crystal; system; functional; result
the product complex of the gas-phase ligand exchange AlH(CH3)2 + AlCl3 → AlH(CH3)Cl + Al(CH3)Cl2; singlet; ωB97X-D3(BJ); "Al-C distance (bond that the reaction forms) 1.92 Å; Al-C Mayer bond order (bond that the reaction forms) 1.16"
post-reaction complex of the ligand exchange Sn(CH₃)₄ + AlH₃ → SnH(CH₃)₃ + AlH₂(CH₃) in the gas phase; singlet state; ωB97X-D3(BJ); "Al-C distance (bond that the reaction forms) 1.97 Å; Al-C Mayer bond order (bond that the reaction forms) 1.03"
the reactant complex of the gas-phase reaction Al(CH3)3 + SiH(OSiH3)3 → Al(Si(OSiH3)3)(CH3)2 + CH4; "singlet; second reactant: a molecular model of a hydride; surface modeled: silica"; ωB97X-D3(BJ); "Al-C distance (bond that the reaction breaks) 1.97 Å; Al-C Mayer bond order (bond that the reaction breaks) 1.02; H-Si distance (bond that the reaction breaks) 1.46 Å; H-Si Mayer bond order (bond that the reaction breaks) 1.00; Al-Si distance (bond that the reaction forms) 3.21 Å; Al-Si Mayer bond order (bond that the reaction forms) 0.03"
gas-phase ligand-exchange reaction AlCl₃ + Al(CH₃)₃ → Al(CH₃)Cl₂ + Al(CH₃)₂Cl; -; ωB97X-D3(BJ); "Al-C distance (new bond in the first product) 1.93 Å; Al-C Mayer bond order (new bond in the first product) 1.13; Hirshfeld charge on the Al in the first product 0.56 e; Al-Cl distance (new bond in the second product) 2.11 Å; Al-Cl Mayer bond order (new bond in the second product) 1.14; Hirshfeld charge on the Al in the second product 0.58 e"